DFT results

RaAg2SnS4 in I222, (010) surface, 10.8 Å film | PET-MAD-S 1.6 (machine-learned potential) | surface energy per unit area: 0.31 J/m2